Computed values

Within r2SCAN meta-GGA, orthorhombic Cu2MnCr2WSr3 in Cmcm is found to have a density of 5.24 g/cc, a decomposition energy ΔE_d (compound minus competing phases) of 136 meV atom⁻¹, a cohesive energy (E_coh) of 3.39 eV atom⁻¹ and a DOS at E_F of 0.47 per eV per atom.
Within r2SCAN meta-GGA, Mg2ZrO3 in P63/mmc is found to have a magnetic moment per atom of 0.00 μB/atom.
Within r2SCAN+U, ZnNi2GeO5 in Cmcm is found to have a magnetic moment per atom of 0.11 μB/atom.
Within r2SCAN+U, CuNi2O4 in C2/c is found to have an atomic volume of 10.1 Å3/atom.
A (101) slab of monoclinic Co2AsP in P2_1/m was studied in r2SCAN meta-GGA, where its work function Φ equals 5.24 eV.
monoclinic nickel(II) tetrachloroaluminate in C2/c was studied in r2SCAN+U+rVV10, where its atomic volume equals 24.5 Å3/atom.
tetragonal Ni3Cu2S4 in I-42d was studied in r2SCAN+rVV10, where its atomic volume equals 15.2 Å3/atom.
Within r2SCAN meta-GGA, a (111) slab of orthorhombic Ga2Ru3MnMoTi in Cmme is found to have a surface energy σ of 2.24 J m-2.
TiMoFe4 in F-43m was studied in r2SCAN meta-GGA, where its site magnetic moment (max.) equals 2.55 μ_B, its magnetisation μ_0M equals 1.40 T, its magnitude of the spin polarization at the Fermi level equals 44 % and its magnetic energy difference ΔE = E_other − E_FM (lowest-energy other order) equals 24 meV per magnetic atom.
Within r2SCAN+U, orthorhombic VCrGaO4 in Imma is found to have a magnetic moment per atom of 0.00 μB/atom.
V6Rh7Bi7 in R3 (double counting: fixed, kelvin: 600) was studied in PBEsol+DMFT at 600 K with a fixed double counting, where its spectral weight on magnetic ions normalised to the total at the poorer edge of the DMFT energy gap, assigned 0 if there is no gap or a broad band sets it equals 0.00 %.
Nb3Rh2As2 in Pbam was studied in r2SCAN+rVV10, where its magnetic moment per atom equals 0.00 μB/atom.
trigonal Pd2Ni6Co3H5 in P-3m1 was studied in r2SCAN meta-GGA, where its atomic volume equals 8.5 Å3/atom.
Li12La3As7 in P1 was studied in r2SCAN meta-GGA, where its atomic volume equals 18.7 Å3/atom.
Within r2SCAN+rVV10, monoclinic Ta3Sb4 in C2/m is found to have a heat of formation of -0.02 eV atom⁻¹.
Within r2SCAN meta-GGA, YIn3O3 in P3 is found to have a density of 6.36 g/cc, a decomposition energy ΔE_d (compound minus competing phases) of 50 meV atom⁻¹, a cohesive energy (E_coh) of 4.83 eV atom⁻¹ and a DOS at E_F of 0.13 per eV per atom.
Within HSE06 hybrid DFT, monoclinic Cu2TbAg6K5F32 in P2 is found to have a heat of formation of -1.85 eV atom⁻¹.
Ag2Cu3O6 in C2/m was studied in r2SCAN meta-GGA (remark: the magnetic order is undecided), where its magnetic moment per atom equals 0.08 μB/atom.
monoclinic Al5CuCoFe3 in Pm (double counting: fixed, bands: r2scan, kelvin: 600) was studied in r2SCAN+DMFT at 600 K with a fixed double counting, paramagnetic, where its E_g (DMFT, paramagnetic) equals 0.0 eV, its maximum single-axis long-lived local moment of the paramagnetic phase from DMFT equals 0.64 μ_B and its largest unscreened (instantaneous) local moment along one axis within DMFT equals 1.74 μ_B.
monoclinic B2As in C2/m was studied in r2SCAN+rVV10, where its B_0 equals 66 GPa.
Within r2SCAN+rVV10, monoclinic Zn3RhSb3 in Pm is found to have a heat of formation of -0.18 eV atom⁻¹.
Fe4Be23B4 in R-3m was studied in r2SCAN meta-GGA (remark: the magnetic order is undecided), where its magnetic moment per atom equals 0.07 μB/atom.
Within r2SCAN meta-GGA, tetragonal CuMn3Ba2Ge4 in P4/nmm is found to have a density of 6.13 g/cc, a decomposition energy ΔE_d (compound minus competing phases) of 11 meV atom⁻¹, a cohesive energy (E_coh) of 3.77 eV atom⁻¹ and a DOS at E_F of 0.26 per eV per atom.
trigonal Sr3Ba2O5 in P-3m1 was studied in r2SCAN meta-GGA, where its magnetic moment per atom equals 0.00 μB/atom.
Within r2SCAN+rVV10, BiGaTiS5 in P212121 is found to have a heat of formation of -0.91 eV atom⁻¹.
When VO2 (P21/c) is measured, the density is 4.65 g/cm³ (specific gravity). Within r2SCAN+U, orthorhombic vanadium(IV) oxide in Pbcn is found to have a density of 4.70 g/cc and a DOS at E_F of 0.04 per eV per atom.
Within HSE06 hybrid DFT, trigonal Ti2Zr2Fe3Li2Na3O15 in P321 is found to have an atomic volume of 11.2 Å3/atom.
rhombohedral Ba5TeS4 in R-3m was studied in r2SCAN+rVV10, where its density equals 4.52 g/cc, its decomposition energy ΔE_d (compound minus competing phases) equals 20 meV atom⁻¹ and its cohesive energy (E_coh) equals 4.94 eV atom⁻¹.
tetragonal Bi3Sn2Co in P4bm (non-spin-polarized) was studied in r2SCAN+rVV10, where its heat of formation equals 0.13 eV atom⁻¹.
Within r2SCAN+U, ZnCr2O2(PO4)2 in P21/c is found to have a B_0 of 112 GPa.
Within r2SCAN meta-GGA, Co4Mn4Si7PN16 in P1 is found to have a B_0 of 200 GPa.
monoclinic Nb2S5 in P2_1/m was studied in r2SCAN meta-GGA, where its magnetic moment per atom equals 0.00 μB/atom.